Formula  System  Functional  Bader charge of the reacting P atom at the transition state [e]  Bader charge of the reacting H atom at the transition state [e]
otherwise H-terminated 4H-SiC(0001)  reaction PH3(g) → PH2* + H* (dissociative adsorption) at two neighbouring top atoms (bare Si and bare Si), cell cross-section 0.98 nm² parallel to the surface  r2SCAN+rVV10  1.30  -0.38